r²SCAN+rVV10 gives IrAs3(110) [Im-3]/Mg2Sn(110) [Fm-3m] a separation work of 1.69 J m⁻², a shortest interatomic distance across the interface of 2.61 Å and an interfacial dipole of 0.386 eV.